DFT results

ZrIn3, (100) thin film, thickness t ≈ 11 Å by WC -> work function 4.23 eV
MgPd2Zn in P4/mmm, (110) surface, 8.3 Å film by DFT-r2SCAN -> work function 4.16 eV